[r2SCAN] Au2 Sc2 Sn1 in No. 127: states at Fermi level with spin-orbit coupling = 0.35 per eV per atom
[r2SCAN] Ca6HfS8 in Fm-3m: gap slope with pressure = -41.6 meV/GPa, computed gap slope with log volume = 2.29 eV, computed least direct gap slope with log volume = 2.29 eV, hydrostatic bulk modulus = 55.1 GPa
[r2SCAN] Ge1 P2 S3 Y6 in No. 12: band centre from the Fermi level (filled shells, P 3p) = -3.28 eV, electrons per atom (filled shells, S 3p) = 4.7, band centre from the Fermi level (filled shells, S 3p) = -5.04 eV
[r2SCAN shifted to the HSE06 gap] Rb2Li2SiO4 in P-1: onset of direct absorption at 1 per μm = 6.69 eV, computed onset above band gap = 0.95 eV, onset of direct absorption at 10 per μm = 7.31 eV, direct absorption at 589 nm = 0.00 per μm, efficiency of an ideal solar cell 0.5 μm thick by direct absorption = 0.0 %